First-principles data

Within r2SCAN+D3(BJ), C34H42N6NiS4 (space group P-1) (at 1.5 GPa) is found to have a theoretical lowest direct band-gap energy E_dir of 0.601 eV.
Within GGA-PBEsol, Mn2SiGe (space group P21) (ε_biax = +1.6% in the (001) plane) is found to have a mean atomic volume of 12.1 A^3/atom.
Within DD-PBE0, C10H6O6 (space group C2/c) (at 3 GPa) is found to have a theoretical E_gap of 4.32 eV.
Within GGA-PBEsol, K2H4CoS2O10 (space group P-1) is found to have a net magnetization of 0.16 Bohr magnetons per atom.